Within PET-OMat-S (machine-learned potential), vanadium cobalt selenide (V4CoSe8) [C2/m, No. 12] is found to have a lowest optical phonon at the zone centre (negative if imaginary) of 58.10 cm⁻¹.
Within PET-OMat-S (machine-learned potential), silver zinc scandium selenide (AgZn2ScSe4) [Pm, No. 6] is found to have a lowest optical phonon at the zone centre (negative if imaginary) of 19.12 cm⁻¹.
Within PET-OMat-S (machine-learned potential), Hf4GaC2Te [P-6m2, No. 187] is found to have a lowest optical phonon at the zone centre (negative if imaginary) of 55.98 cm⁻¹.
Ba4Pd4Li3AuZn4 [R3m, No. 160] was studied in PBEsol, where its lowest optical phonon at the zone centre (negative if imaginary) equals 50.12 cm⁻¹.
Within SevenNet-0 (machine-learned potential), Pb4Zn2Se3Te3 [C2/m, No. 12] is found to have a lowest optical phonon at the zone centre (negative if imaginary) of -62.23 cm⁻¹.
Within PBEsol, intermetallic MnPtFe6 [P-6m2, No. 187] (remark: doubtful) is found to have a lowest optical phonon at the zone centre (negative if imaginary) of 132.5 cm⁻¹.
Within SevenNet-l3i5 (machine-learned potential), magnesium zinc sulfide (MgZnS2) [P-4m2, No. 115] (+1.5% (001) biaxial strain) is found to have a lowest optical phonon at the zone centre (negative if imaginary) of 103.3 cm⁻¹.
Within PET-MAD-S 1.6 (machine-learned potential), intermetallic Cs2NaBi [P6_3/mmc, No. 194] is found to have a lowest optical phonon at the zone centre (negative if imaginary) of 28.33 cm⁻¹.